Compound	Symmetry	Functional	Electronic part of the relative permittivity at the r²SCAN level
trigonal GaBiTeO6	No. 149	DFT-r2SCAN	4.66